Simulation summary

Compound	Space group	Theory	Result
ScSn	No. 63	r²SCAN	mean density of states in a window of roughly ±0.2 eV centred on EF 0.548 states/eV per atom; Fermi-surface average of vF 4.542 10⁵ m/s
CrNiP	No. 189	rVV10	E_f -0.38 eV/atom